{"formula": "gaseous ZnI2", "case": "name: zinc diiodide", "xc": "binary-encounter-Bethe (BEB) theory on G0W0 levels//ωB97X-D3(BJ)", "remark": "not checked against measurements", "electron-impact TICS at 10 eV [Å²]": 0.00100, "electron-impact TICS at 12 eV [Å²]": 1.44, "electron-impact TICS at 15 eV [Å²]": 4.09, "electron-impact TICS at 20 eV [Å²]": 7.41, "electron-impact TICS at 30 eV [Å²]": 11.3, "electron-impact TICS at 50 eV [Å²]": 13.5}